r²SCAN molecular dynamics gives the recoil ejection of HCl from the surface of siloxane-bridged (0001) face of α-quartz SiO2, starting bare, with an added HCl loading of 7.0 per nm² (HCl kicked as a whole along the outward surface normal, no covalent bonds to the surface, Cl outermost, 1.44 nm² cell, 0 K) (remark: not checked against measurements) a kinetic energy left in the outward centre-of-mass motion of ClH(ClH)2 once free of the surface, estimated for a recoil of 0.208 eV of 0.01 eV and a kinetic energy left in the outward centre-of-mass motion of HCl once free of the surface, estimated for a recoil of 0.664 eV of 0.35 eV.